DFT results

* gaseous B(SiH3)Cl2: PBE0-D3(BJ) electric dipole moment 0.44 D, ε$_{HOMO}$ -8.38 eV, calculated HOMO-LUMO separation 6.13 eV, zero-point vibrational energy (ZPVE) 80.9 kJ mol⁻¹, S°_298 343 J/(mol K), harmonic vibrational frequency of the most intense IR band 856 cm⁻¹